* K₄U₅O₁₅(TeO₃)₂ [P1̄]: r2SCAN shifted to the HSE06 gap + SOC onset of direct absorption at 1 per μm 3.52 eV, computed onset above band gap 0.11 eV, onset of direct absorption at 10 per μm 4.28 eV, direct absorption at 589 nm 0.00 per μm, efficiency of an ideal solar cell 0.5 μm thick by direct absorption 1.1 %
* RbCoVCl₆ [C2]: r2SCAN+U+rVV10 shifted to the HSE06 gap onset of direct absorption at 1 per μm 3.22 eV, computed onset above band gap 0.27 eV, onset of direct absorption at 10 per μm 5.56 eV, direct absorption at 589 nm 0.00 per μm, efficiency of an ideal solar cell 0.5 μm thick by direct absorption 1.4 %
* K₂NaIn₃Cl₆ [C2/m]: r2SCAN+rVV10 shifted to the HSE06 gap onset of direct absorption at 1 per μm 3.72 eV, computed onset above band gap 0.32 eV, onset of direct absorption at 10 per μm 3.89 eV, direct absorption at 589 nm 0.00 per μm, efficiency of an ideal solar cell 0.5 μm thick by direct absorption 0.7 %
* Pb₅(PO₄)₃F [P6₃/m]: r2SCAN shifted to the HSE06 gap onset of direct absorption at 1 per μm 5.25 eV, computed onset above band gap 0.21 eV, onset of direct absorption at 10 per μm 5.50 eV, direct absorption at 589 nm 0.00 per μm, efficiency of an ideal solar cell 0.5 μm thick by direct absorption 0.0 %
* Rb₂H₂Cl₃F [Fmm2]: r2SCAN shifted to the HSE06 gap onset of direct absorption at 1 per μm 6.44 eV, computed onset above band gap 0.28 eV, onset of direct absorption at 10 per μm 7.54 eV, direct absorption at 589 nm 0.00 per μm, efficiency of an ideal solar cell 0.5 μm thick by direct absorption 0.0 %
* MgAl2TeO6 [C2/c]: r2SCAN shifted to the HSE06 gap onset of direct absorption at 1 per μm 4.58 eV, computed onset above band gap 0.06 eV, onset of direct absorption at 10 per μm 4.84 eV, direct absorption at 589 nm 0.00 per μm, efficiency of an ideal solar cell 0.5 μm thick by direct absorption 0.0 %
* CsAcGeS4 [P21/m]: r2SCAN+rVV10 shifted to the HSE06 gap onset of direct absorption at 1 per μm 3.92 eV, computed onset above band gap 0.41 eV, onset of direct absorption at 10 per μm 4.51 eV, direct absorption at 589 nm 0.00 per μm, efficiency of an ideal solar cell 0.5 μm thick by direct absorption 0.2 %
* CmO(OH) [P2₁/m]: r2SCAN shifted to the HSE06 gap onset of direct absorption at 1 per μm 4.74 eV, computed onset above band gap 0.27 eV, onset of direct absorption at 10 per μm 5.36 eV, direct absorption at 589 nm 0.00 per μm, efficiency of an ideal solar cell 0.5 μm thick by direct absorption 0.0 %